First-principles data

1. Si2N2O [No. 36], sinoite, cell setting a > b > c, stretched along [010] with the remaining stresses relaxed: DFT-r2SCAN Si-N bond length (most elongated bond of this type) under a tensile strain of 27.5% 1.953 angstrom, Si-N bond length (most elongated bond of this type) under a tensile strain of 30% 2.009 angstrom, Si-N bond length (most elongated bond of this type) under a tensile strain of 31.2% 2.049 angstrom, Si-N bond length (most elongated bond of this type) under a tensile strain of 31.9% 2.086 angstrom, Si-N bond length (most elongated bond of this type) under a tensile strain of 32.5% 2.104 angstrom
2. ordered Hf0.5Zr0.5O2 [No. 7], Al_Hf-W_Hf associate, polar orthorhombic phase, Hf and Zr in alternate (001) planes, charge 0, spin 1/2, about C1 symmetry, nucleus: Zr with 7 O at 2.01 to 2.35 Å, 3.46 Å from the atom with the most spin: DD-PBE0 on HSE06 geometries (remark: hardly checked against measurements for such a metal; the isotropic part is numerically unsure by about 3 MHz; the isotropic part lacks core polarization) isotropic ⁹¹Zr HFCC -11.2 MHz
3. CHCC* → CH* + C2* on Si/Ti-terminated Ti5Si3(0001): harmonic transition-state theory on rev-vdW-DF2 (remark: this method missed its lab check on barriers; the program warned about an electronic state; an adsorbed atom has sunk below the surface) log10 of the reverse rate coefficient in s⁻¹ per surface site at 300 °C, for unit coverages of the reacting species -14.4
4. reaction Mo(PhEt)2* → Mo(PhEt)* + PhEt* on Mo(321) precovered with 7.8 H per nm², 1.67 nm² cell, PhEt: ethylbenzene: harmonic transition-state theory on RPBE//rev-vdW-DF2 (remark: any barrier to entering the layer is left out; DFT didn't follow the whole path; may be too fast, as any rise to the separated fragments isn't counted) log10 of the reactive uptake coefficient at 300 °C, excluding site blocking by the layer 0.0